Simulation summary

At the DFT (PBEsol) level, Na2HgBr3Cl in Cm shows an electron band mass of 0.32 m0.